Computed values

Formula  Space group  Case  Theory  Remark  Result
Hf3CN2  P-3m1, #164  -  PBE  -  density of states within about 0.2 eV of the Fermi level 0.271 states/eV per atom
wurtzite CdO  -  -  MACE-MPA-0 (machine-learned potential)  -  shear modulus (Hill average) 18.30 GPa; Young's modulus (Hill average) 51.45 GPa; energy relative to the rocksalt structure 12.02 meV/atom; Poisson's ratio (Hill average) 0.406; longitudinal speed of sound in a polycrystal 4.299 km/s; transverse speed of sound in a polycrystal 1.710 km/s
Zn2CuO3  I-4m2, #119  -  PBE  doubtful: it includes the strain energy of another functional's geometry  energy of formation -1.02 eV per atom
Sr2ZrRuO6  I4/m  +1.2% uniaxial strain along [100]  rev-vdW-DF2  -  density of states within about 0.2 eV of the Fermi level 0.270 states/eV per atom; spin polarisation near the Fermi level -92.54 %; largest spin moment on one atom 1.408 μB